1. LaMgCu2Si2 (#164): r²SCAN R(450 nm) 46 %, R(550 nm) 45 %, R(633 nm) 45 %, R(650 nm) 46 %
2. V3W3Mo2 (Immm): r²SCAN R(450 nm) 57 %, R(550 nm) 57 %, R(633 nm) 60 %, R(650 nm) 60 %